First-principles data

Compound, Case, Functional, Remark, Result
bare α-Al2O3 (0001) substrate, "Br atom (bonded to Al of the surface) of reacted SiBr4 (split into Br3Si (on Al and O) and Br (on Al)), coverage 0.73 per nm²", r²SCAN+rVV10, other products may be lower, bond length between adsorbate Br and surface Al 2.30 Å; height relative to the topmost heavy atom of the surface before adsorption 2.8 Å
AlN(10-10) with one NH2 on each surface Al atom and one H on each surface N atom, "Br atom (in AlBr2; bonded to Al; accepting 3 H bonds from N; one of 2 alike) of the adsorbed product of the step N-H* + AlBr3 → N-AlBr2* + HBr, coverage 1.08 per nm²", r²SCAN+rVV10, the product may have lower forms, Br-Al bond distance 2.40 Å; shortest H···acceptor distance among hydrogen bonds accepted from N 2.39 Å; height relative to the topmost heavy atom of the surface before adsorption 1.6 Å